Q: What does r²SCAN on HSE06 geometries give for Ti_Si–C_Si in 4H-SiC (4H polytype, charge -1, spin 1/2, on the quasi-cubic site of Si and the quasi-cubic site of Si, about C1 symmetry, nucleus: Ti with 4 C at 2.05 to 2.10 Å, part of the defect and with the most spin) (remark: transition-metal guests' couplings missed their lab check; much of the isotropic part may be the PAW potential's error; the orbital term is left out, and may be large; in a test radical the isotropic part was over 25% off the all-electron value)?
A: The ⁴⁷Ti isotropic hyperfine coupling constant is 5.47 MHz.